{"compound": "AgHS", "space_group": "P2_13, No. 198", "method": "HSE06", "calculated direct band gap [eV]": 3.03}
{"compound": "Li5Cr2H12", "space_group": "C2/m, No. 12", "method": "r2SCAN", "calculated direct band gap [eV]": 1.33}
{"compound": "calcite-type FeBO3", "space_group": "R-3c", "method": "HSE06", "calculated direct band gap [eV]": 3.69}
{"compound": "TlLaO2", "space_group": "P6_3/mmc, No. 194", "method": "HSE06", "calculated direct band gap [eV]": 2.70, "ρ [g/cm3]": 8.05}
{"compound": "NaSrCuC4", "space_group": "Cm, No. 8", "method": "r2SCAN", "calculated direct band gap [eV]": 2.10}
{"compound": "CsAuTe", "space_group": "Pmma", "method": "HSE06", "calculated direct band gap [eV]": 1.81}
{"compound": "NaTl2ScF6", "space_group": "Fm-3m, No. 225", "method": "r2SCAN0", "calculated direct band gap [eV]": 6.73, "ρ [g/cm3]": 6.25, "energy relative to the most stable decomposition products [meV/atom]": -33}
{"compound": "Rb2SiAs2", "space_group": "Ibam, No. 72", "method": "HSEsol", "calculated direct band gap [eV]": 2.11, "ρ [g/cm3]": 3.68, "energy relative to the most stable decomposition products [meV/atom]": -107}
{"compound": "RaTiO3", "space_group": "Amm2", "method": "r2SCANh", "calculated direct band gap [eV]": 4.42, "ρ [g/cm3]": 7.71, "energy relative to the most stable decomposition products [meV/atom]": -15}
{"compound": "CsFeO2", "space_group": "P2_12_12_1, No. 19", "method": "r2SCAN+U", "calculated direct band gap [eV]": 3.69}
{"compound": "lithium tungstate-IV", "space_group": "C2/c, No. 15", "method": "PBEsol", "calculated direct band gap [eV]": 4.00}
{"compound": "RbNa2Zn3As3", "space_group": "P63/mcm", "method": "HSE06", "calculated direct band gap [eV]": 1.04}